Computed values

| formula | case | functional | remark | activation energy from the adsorbed state [eV] | relative energy of the transition state (zero = separated reactants) [eV] | energy barrier of the reverse surface reaction, from adsorbed products [eV] |
|---|---|---|---|---|---|---|
| dried amorphous SiO2, with strained, exposed Si and 1.4 free OH per nm² | reaction O-H* + AlMe3 → O-AlMe2* + CH4 (first ligand exchange), lateral cell area of 1.45 nm² | ωB97M-V//r2SCAN+rVV10 with a CCSD(T) cluster correction | r2SCAN+rVV10 missed its lab check on barriers; one patch of a glass that a learned potential made | 0.55 | -0.51 | 1.95 |